Computed values

Sc3Ag8 (C2/m, No. 12) by DFT-r2SCAN → imaginary dielectric function ε2 (interband only) at 0.5 eV 53, imaginary dielectric function ε2 (interband only) at 0.75 eV 49, imaginary dielectric function ε2 (interband only) at 1 eV 35, imaginary dielectric function ε2 (interband only) at 1.25 eV 24, imaginary dielectric function ε2 (interband only) at 1.5 eV 20, imaginary dielectric function ε2 (interband only) at 2 eV 15